With mBJ, we obtain for orthorhombic KScSn2O6 in Amm2 a computed electronic band gap of 3.10 eV.
With rev-vdW-DF2, we obtain for KNaCl2 in P-3m1 (-0.75% biaxial strain in the (0001) plane) a computed electronic band gap of 4.87 eV.